{"formula": "C(ads) on Rh(211)", "xc": "rev-vdW-DF2", "smallest bond length between C of the adsorbate and Rh of the surface [angstrom]": 1.97}